{"compound": "ScTaFeCo", "space_group": "F-43m", "method": "r2SCAN", "ε″ (interband, 0.5 eV)": 62, "ε″ (interband, 0.75 eV)": 22, "ε″ (interband, 1 eV)": 17, "ε″ (interband, 1.25 eV)": 14, "ε″ (interband, 1.5 eV)": 17, "ε″ (interband, 2 eV)": 26}
{"compound": "Hg4MnTe5", "space_group": "I-4", "method": "r2SCAN+rVV10", "Bader volume averaged over Hg sites [Å^3]": 29.7, "Bader volume averaged over Mn sites [Å^3]": 17.5, "Bader volume averaged over Te sites [Å^3]": 40.5}
{"compound": "Mg8Sn", "space_group": "I4/mmm", "method": "r2SCAN", "lightness (L*)": 94, "CIELAB a*": 0.00, "b*": -1, "chroma C*": 1}
{"compound": "Mg2FePtO6", "space_group": "R3", "method": "r2SCAN+U", "product of resistivity and electron mean free path along the least favourable axis [×10⁻¹⁶ Ω m²]": 54.2, "transport spin polarization [%]": 100}
{"compound": "BaSrNbWO6", "space_group": "F-43m", "method": "r2SCAN+U", "E above hull [meV/atom]": 55, "crystal density [g/cm3]": 7.32}
{"compound": "LiAuP2", "space_group": "Cc", "method": "r2SCAN shifted to the HSE06 gap", "index of refraction for b-polarized light (589 nm)": 4.23, "refractive index at 23° from [001] at a wavelength of 589 nm": 4.24, "principal refractive index at 589 nm (55° from a)": 4.66}
{"compound": "NbVWMo", "space_group": "F-43m", "method": "r2SCAN", "n(Nb 4d) per atom summed over filled states": 4.3, "occupied Nb 4d band centre relative to E_F [eV]": -2.07, "n(V 3d) per atom summed over filled states": 3.9, "occupied V 3d band centre relative to E_F [eV]": -1.34, "n(W 5d) per atom summed over filled states": 4.9, "occupied W 5d band centre relative to E_F [eV]": -2.23}
{"compound": "NbRuPt2", "space_group": "P4/mmm", "method": "r2SCAN", "DOS(E_F) [per eV per atom]": 0.67}
{"compound": "Hg2Te2Cl", "space_group": "P-1", "method": "r2SCAN+rVV10", "calculated lowest direct bandgap [eV]": 1.37, "calculated band-gap energy (incl. SOC) [eV]": 1.13}
{"compound": "SrMg6In2", "space_group": "P4/mmm", "method": "r2SCAN", "ε″ (interband, 0.5 eV)": 67, "ε″ (interband, 0.75 eV)": 48, "ε″ (interband, 1 eV)": 33, "ε″ (interband, 1.25 eV)": 41, "ε″ (interband, 1.5 eV)": 33, "ε″ (interband, 2 eV)": 19}
{"compound": "Rb2VSe3", "space_group": "C2/m", "method": "r2SCAN+rVV10", "heat of formation [eV/atom]": -1.2}
{"compound": "LaAg", "space_group": "Cmcm", "method": "r2SCAN", "real permittivity ε′ at 633 nm": -8.3, "absorptive part ε_2 of the complex permittivity for 633 nm light": 11}
{"compound": "Ca3Zn2", "space_group": "P4_2/mnm", "method": "r2SCAN", "ε″ (interband, 0.5 eV)": 98, "ε″ (interband, 0.75 eV)": 87, "ε″ (interband, 1 eV)": 37, "ε″ (interband, 1.25 eV)": 23, "ε″ (interband, 1.5 eV)": 16, "ε″ (interband, 2 eV)": 7.3}
{"compound": "YPoBr", "space_group": "Pmmn", "method": "r2SCAN+rVV10", "electric field gradient V_zz at Y [×10²¹ V/m²]": 3.10, "EFG asymmetry parameter η at the Y site": 0.44, "electric field gradient V_zz at Po [×10²¹ V/m²]": 8.28, "EFG asymmetry parameter η at the Po site": 0.46, "electric field gradient V_zz at Br [×10²¹ V/m²]": -10.3, "EFG asymmetry parameter η at the Br site": 0.43}
{"compound": "FePd2Te2", "space_group": "Ibam", "method": "r2SCAN", "Bader volume averaged over Fe sites [Å^3]": 11.3, "Bader volume averaged over Pd sites [Å^3]": 18.5, "Bader volume averaged over Te sites [Å^3]": 30.9}
{"compound": "K4Nb8SiO18(PO4)4", "space_group": "P-4m2", "method": "r2SCAN shifted to the HSE06 gap", "refractive index for 589 nm light polarised normal to the c axis": 2.07, "refractive index at 589 nm for light polarized along c": 1.87}
{"compound": "GeF2", "space_group": "P212121", "method": "GW (G0W0@r2SCAN)", "calculated lowest direct bandgap [eV]": 7.19, "quasiparticle weight at the valence band maximum": 0.81, "quasi-particle pole strength at the conduction band bottom": 0.83, "calculated band-gap energy (incl. SOC) [eV]": 6.82, "calculated min. direct gap (incl. SOC) [eV]": 7.16}
{"compound": "Zn4MnSe5", "space_group": "R3m", "method": "r2SCAN", "band gap pressure coefficient [meV/GPa]": 61.3, "calculated derivative of the band gap with respect to ln V [eV]": -3.82, "calculated dE_g^dir/d ln V [eV]": -3.82, "logarithmic volume derivative of the magnetic moment": 0.16, "K [GPa]": 62.3}
{"compound": "Cs2PaSe3", "space_group": "C2/m", "method": "HSE06", "calculated band gap E_g [eV]": 2.6}
{"compound": "BaIrO5", "space_group": "P-1", "method": "r2SCAN shifted to the HSE06 gap", "refractive index in the long-wavelength limit": 3.13, "electronic dielectric constant": 9.77, "n at 589 nm": 3.68, "Δn (long-wavelength limit)": 0.581, "birefringence value (Δn) at λ = 589 nm": 2.092, "photon energy hν at the 1 per micron onset of direct absorption [eV]": 1.53}
{"compound": "Rb3As2Cl9", "space_group": "P-3m1", "method": "r2SCAN+rVV10", "ab-plane hole mass [m0]": 2.1, "hole effective mass along the c axis [m0]": 0.51}
{"compound": "Cs5InCl6", "space_group": "C2/m", "method": "r2SCAN+rVV10", "n(Cs 5p) per atom summed over filled states": 6.0, "occupied Cs 5p band center relative to the valence band maximum [eV]": -7.16, "n(In 5s) per atom summed over filled states": 1.9, "occupied In 5s band center relative to the valence band maximum [eV]": -1.88, "n(In 5p) per atom summed over filled states": 0.7, "n(Cl 3p) per atom summed over filled states": 5.8}
{"compound": "Y2NiCu3Ga4", "space_group": "P-4m2", "method": "r2SCAN", "real permittivity ε′ at 633 nm": -8.4, "absorptive part ε_2 of the complex permittivity for 633 nm light": 10}
{"compound": "CaLaCrSnO6", "space_group": "Pc", "method": "r2SCAN+U", "elastic stiffness constant C11 [GPa]": 293, "elastic stiffness constant C12 [GPa]": 133, "elastic stiffness constant C13 [GPa]": 122, "elastic stiffness constant C22 [GPa]": 279, "elastic stiffness constant C23 [GPa]": 109, "elastic stiffness constant C33 [GPa]": 300}